Within r2SCAN with HSE06 band edges, chromium in an interstitial position (Crᵢ) in Si₂CN₄ in Aea2 (remark: a lower state may be missing) is found to have a ZPL for capture of a valence-band hole (initial charge state 0) of 2.98 eV, a d_FC (hole capture, initial charge state 0) of 1.54 eV, a mean energy of the phonons coupled to hole capture by a centre of charge 0 of 78 meV, a lower bound to the Huang-Rhys S factor for hole capture at a centre in charge state 0 of 19.7, a classical hole capture barrier (q = 0) of 0.34 eV and a photoluminescence linewidth at room temperature for recombination of a valence-band hole with the defect in charge state 0 of 0.86 eV. Within hybrid DFT (HSE06), interstitial W in Al8SbAs7 in F-43m (an ordered alloy) (remark: a lower state may be missing; this method missed its lab check on levels) is found to have a ZPL for capture of a valence-band hole (initial charge state 0) of 1.02 eV, a d_FC (hole capture, initial charge state 0) of 0.14 eV, a mean energy of the phonons coupled to hole capture by a centre of charge 0 of 39 meV, a lower bound to the Huang-Rhys S factor for hole capture at a centre in charge state 0 of 3.7, a classical hole capture barrier (q = 0) of 1.33 eV and a PL peak position for radiative hole capture by the 0 charge state of 0.88 eV. Within r2SCAN with HSE06 band edges, substitutional manganese on the zinc site (Mn_Zn) in ordered Mg₀.₅Zn₀.₅O in Pmc2₁ (an ordered alloy) (remark: this method missed its lab check on levels) is found to have a zero-phonon line (ZPL) for electron capture at q = +1 of 2.02 eV, an E_rel (e⁻ capture at q = +1) of 1.20 eV, an average phonon energy ⟨ħω⟩ for electron trapping at a defect of charge +1 of 72 meV, a HR factor S, lower limit (e⁻ capture, charge state +1) of 16.7, a classical ΔE_b for nonradiative electron capture at charge +1 of 0.14 eV and a PL band width W(300 K) for electron capture by the +1 state of 0.74 eV.